Computed values

Task: estimate the r2SCAN+rVV10 result for a surface Si atom (bonded to Si and 2 Ge, and to As of the adsorbate; 0.4 Å below the adsorbate-free surface's top heavy atom) beside reacted AsH3 (split into AsH2 (on Si) and H (on Si)) on uncovered (100) face of Si$_{0.5}$Ge$_{0.5}$, reconstructed into asymmetric dimers with primitive (2×2) periodicity (surface concentration Γ = 0.82 nm⁻²) (remark: one random arrangement of the alloy; other products may be lower).
Answer: Si–Si bond length 2.37 angstrom, shortest Si-Ge bond distance 2.40 angstrom, maximum bond distance r$_{max}$(Si–Ge) 2.53 angstrom and interatomic distance of the Si-As bond (substrate to adsorbate) 2.39 angstrom